DFT results

Formula	Symmetry	Case	Theory	Remark	Result
AgAlS2	Pna21	(100) surface, 13.2 Å film	optB88-vdW	doubtful: it includes the strain energy of another functional's geometry	surface energy γ 0.65 J/m^2
Sc₁₀Sn₃Sb₃	P-62m, hexagonal	neutral point defect V_Sb, 32-atom supercell	r²SCAN+SOC	-	N(E) within ~0.4 eV of E_F 0.865 states/eV per atom
Ga₃Al₂P₂Sb₃ (11-20)	R3m, rhombohedral	thickness t = 8.3 Å	LDA	-	theoretical energy gap 0.83 eV
Nb₅S₂	I4/mmm, tetragonal	neutral point defect Oᵢ, 35-atom cell, Nb-rich growth conditions	r2SCAN	-	formation energy -3.09 eV
Cu₄AlInS₆	Cm, monoclinic	-	PBEsol	-	theoretical energy gap 0.00 eV
Pb₃SnSe₂Te₂	P1, triclinic	point defect As_Te (next to 4 Pb and 2 Sn), substituted fraction x = 1/8	MACE-MPA-0 (machine-learned potential)	-	ΔE_sub 0.94 eV
Rb4Hg2O	C2/m	(010) surface, 4.2 Å film	HSE06	-	WF 2.02 eV
LaZn₃Si (100)	I4mm, tetragonal	thickness t = 8.3 Å	PBEsol	-	WF 3.77 eV
BaVRuO6	P312	(11-20) surface, 10.2 Å film	HSE06	not the ground state	highest spin moment of any atom 1.224 μ_B
Ba₂InO₄	I4/mmm, tetragonal	-	LDA	-	cell volume per atom 16.4 Å³ per atom
Ta₂NbNi₃Al₆	Cm, monoclinic	neutral point defect Nb_Al (site 3 of 6), 36-atom host supercell, chemical potentials taken from the elemental phases	HSE06	doubtful: it includes the strain energy of another functional's geometry	formation energy -0.16 eV
Fe₂IrAl₃	P4/mmm, tetragonal	-	PBEsol	without LO-TO splitting	maximum zone-center phonon frequency (no LO-TO splitting) 400 1/cm
NbW₃Se₈	Imm2, orthorhombic	point defect Sb_W (site 1 of 2), substituted fraction x = 1/6	rVV10	-	N(E) within ~0.4 eV of E_F 0.273 states/eV per atom
Al₄PAs₂Sb	I-42m, tetragonal	-	HSE06	-	unit-cell edge length a 5.754 angstrom; unit-cell parameter c 11.46 angstrom; theoretical density 3.593 g cm⁻³; mean nearest-neighbour distance 2.438 angstrom; minimum nearest-neighbour distance 2.385 angstrom
Hf₅ZrAlAs₂	Amm2, orthorhombic	-	LAK	doubtful: it includes the strain energy of another functional's geometry	formation energy -0.62 eV/atom
RhZn₂Al₆	P-62m, hexagonal	-	mBEEF	-	N(E) within ~0.2 eV of E_F 0.336 states/eV per atom
La₂Au₄Ag₃ (001)	Fmmm, orthorhombic	thickness t = 7.2 Å	HSE12	doubtful	N(E) within ~0.2 eV of E_F 0.359 states/eV per atom
Ta₅VCN₅	P3m1, trigonal	neutral point defect C_N (site 1 of 5), 48-atom supercell	PBEsol	-	N(E) within ~0.4 eV of E_F 0.346 states/eV per atom
WPt₃ (10-10)	P6₃/mmc, hexagonal	thickness t = 9.5 Å	SCAN+rVV10	-	N(E) within ~0.2 eV of E_F 0.702 states/eV per atom
Sc4SbS4	C2/m	-	r2SCAN	-	N(E) within ~0.4 eV of E_F 0.329 states/eV per atom
ThIrBi (110)	F-43m, cubic	thickness t = 4.8 Å	r2SCAN	-	mean nearest-neighbour distance 2.651 angstrom; z_max − z_min of the slab's atomic positions 3.004 angstrom
Fr₂RbLuF₆	Fm-3m, cubic	-	PET-MAD-S 1.6 (machine-learned potential)	-	formation energy -3.55 eV/atom
Pt₄Cu₃Al (100)	C2/m, monoclinic	thickness t = 7.9 Å	PBEsol	doubtful	N(E) within ~0.2 eV of E_F 0.581 states/eV per atom
Ti₃MoPt (001)	Cmcm, orthorhombic	thickness t = 6.6 Å	r²SCAN+SOC	-	WF 4.47 eV
CoI₂O₆	P2₁, monoclinic	point defect S_O (site 1 of 6), substituted fraction x = 1/24	r2SCAN	doubtful	ΔE_sub 2.35 eV
TaRh	P4/nmm	(001) surface, 6.0 Å film	r2SCAN	-	surface energy γ 3.26 J/m^2
Hf₂ZnC	R-3m, rhombohedral	-	SG4	doubtful: it includes the strain energy of another functional's geometry	formation energy -0.62 eV/atom
SrPt₂Si	P3₂12, trigonal	point defect Ca_Sr, substituted fraction x = 1/9	PBEsol	-	ΔE_sub -0.05 eV
Hf₄NbC₅	C2/m, monoclinic	neutral point defect V_Hf (site 2 of 2), 30-atom supercell	r2SCAN	-	average nearest-neighbor outward relaxation at the defect site 0.117 angstrom; largest host-atom relaxation distance 0.122 angstrom
ZrCu3	P63/mmc	(10-10) surface, 9.7 Å film	optB88-vdW	-	N(E) within ~0.2 eV of E_F 0.617 states/eV per atom
Cd2SPo	I-42d	(110) surface, 8.9 Å film	HSEsol	-	theoretical energy gap 1.78 eV
BaTiV₂O₈ (10-10)	P-3m1, trigonal	thickness t = 4.8 Å	r2SCAN	-	theoretical direct band gap 0.348 eV